Computed values

Q: What does r2SCAN+rVV10 give for La5Ni2PtGa2Si3BrF (space group R3m)?
A: The volume per atom is 22.3 Å3/atom.

Q: What does r2SCAN+rVV10 give for Ta28AgTe4Se4 (space group Cmmm)?
A: The volume per atom is 20.1 Å3/atom.